According to transition-state theory on HSE06-D3(BJ)//r2SCAN+rVV10 (no better than guessing on published processes), the initial uptake of HfCl4 with no inhibitor on Si0.5Ge0.5(100), with OH on each dimer's Si and H on its Ge, on alternate sides of the row versus amorphous SiO2 with 4.1 OH per nm² (precursor at 10 Pa) (remark: r2SCAN+rVV10 missed its lab check on sticking probabilities; first steps on ideal surfaces, not a film's selectivity; one patch of a glass that a learned potential made; the slab has a lower form; this approach missed its lab check on selectivity) has a log10 of the uptake rate on hydroxylated SiGe over that on SiO2 at 150 °C of 0.0, a log10 of the uptake rate on hydroxylated SiGe over that on SiO2 at 250 °C of 0.0 and a log10 of the uptake rate on hydroxylated SiGe over that on SiO2 at 350 °C of -0.1.